B20 CoSi (P2_13), (100) face, outermost layer CoSi, subsurface CoSi by DFT (r2SCAN) => change in distance of the outermost Si atoms from the slab midplane on relaxation -0.06 Å, change in distance of the outermost Co atoms from the slab midplane on relaxation -0.14 Å
monoclinic C9H4CoN2O4 (P2_1/c) by r2SCAN+rVV10 => monolayer thickness excluding van der Waals radii 6.41 Å, centre-to-centre layer separation in the crystal 7.46 Å, shortest interatomic distance between layers 1.74 Å